Computed values

We ran PBEsol on PbSiGe$_{2}$ [P3m1] (biaxially strained by -1% in the (11-20) plane) and found that its strain normal to the (11-20) plane is 0.969 %. We ran PBEsol on CSi$_{3}$O$_{8}$ [C2] (remark: without LO-TO splitting) and found that its highest zone-center phonon is 1175 cm-1. We ran PBE on MnP-type nickel monosilicide (biaxially strained by +1% in the (001) plane) and found that its density of states within about 0.2 eV of the Fermi level is 0.275 states/eV per atom, its energy relative to the unstrained cell is 1.897 meV/atom and its mean in-plane stress, positive in tension is 2.660 GPa. When ordered InP$_{0.5}$As$_{0.5}$ [Pm] is calculated with PBEsol, the lattice constant a is 7.327 Å, the lattice constant b is 4.231 Å, the lattice constant c is 10.37 Å, the density is 5.200 g/cm³, the mean distance to the nearest neighbour is 2.574 Å and the β of the conventional cell is 90.02 °. We ran PBE on KZn4SbO3 [P-6m2] and found that its density is 4.669 g/cm³, its mean distance to the nearest neighbour is 2.153 Å, its lattice constant a is 6.533 Å, its lattice constant c is 4.525 Å and its mean distance from the Sb site to its 6 nearest neighbours is 2.826 Å. When AgAuHgSiSe4 [I-4] is calculated with PET-OMAD-S (machine-learned potential) (remark: without LO-TO splitting), the highest zone-center phonon is 383 cm-1. We ran PBEsol on cubic perovskite caesium calcium bromide (remark: doubtful) and found that its hole mass (harmonic mean over directions) is 1.279 m_e. We ran PBE on Al$_{2}$GaLuO$_{6}$ [R3] (biaxially strained by +2.4% in the (10-10) plane) and found that its mean in-plane stress, positive in tension is 6.699 GPa. We ran PBEsol on Pt$_{5}$La [P6/mmm] (+1.6% strain along the [1-100] axis, no transverse cell relaxation) (remark: doubtful) and found that its density of states within about 0.2 eV of the Fermi level is 0.739 states/eV per atom. We ran r2SCAN on VMoS$_{4}$ [P-6m2] and found that its magnetic moment is 0.15 μB/atom. We ran PBEsol on lithium hexafluoromanganate(IV) [P-3m1] (biaxially strained by +1% in the (0001) plane) and found that its largest spin moment on one atom is 2.726 μB, its energy relative to the unstrained cell is 0.236 meV/atom and its mean in-plane stress, positive in tension is 1.105 GPa. We ran PBE on InLiMn2O4 [Pmm2] and found that its density of states within about 0.2 eV of the Fermi level is 0.116 states/eV per atom, its spin polarisation near the Fermi level is 64.99 % and its largest spin moment on one atom is 4.468 μB.